First-principles data

Formula; Symmetry; Functional; Modulus of elasticity in shear [GPa]; Young's modulus E [GPa]; Poisson's ratio (μ); Density [g cm⁻³]; Bulk modulus −V(∂P/∂V) [GPa]; Universal elastic anisotropy (AU)
V4O7F5; P1; r²SCAN+U; 39.5; 79.8; 0.01; 3.40; 21.0; 1.5
tetragonal CrRuO4; I41md, no. 109; r²SCAN+U; 89.8; 238; 0.32; 5.86; 223; 4.0